Computed values

formula	symmetry	case	functional	approx. Cu share of PDOS(E_F) [%]	approx. S share of PDOS(E_F) [%]
copper	Fm-3m	randomly distributed substitutional S on Cu sites, concentration of 2.9 per 100 host sites	r2SCAN on PBEsol geometries	98	2